Task: estimate the r²SCAN result for Mn substituting for Al at the Σ3 (111)[1-10] symmetric tilt grain boundary in NiAl with the CsCl structure (substituting for Al 1.8 Å from the boundary plane, one solute atom per 0.57 nm²) (remark: not checked against measurements).
Answer: energy change on moving the solute from a substitutional site in bulk NiAl to the segregation site -0.04 eV

Q: What does r²SCAN give for substitutional P on Ni sites at the NiAl(110)/3C-SiC(111) interface (Si-terminated SiC) (one solute atom per 1.16 nm², matched at 10:14 surface cells, rotated by 10.9°, SiC strained by 1.4% and -0.6%) (remark: not checked against measurements; an idealized interface, with no sites tried inside the SiC)?
A: The solute segregation energy to the energetically preferred site from a substitutional site in bulk NiAl (negative if bound) is -1.48 eV.